gas-phase dissociation TiMeF2 → TiMeF + F | ωB97M-V//ωB97X-D3(BJ) (remark: not checked against measurements) | energy required to break the bond at T = 0 K: 6.40 eV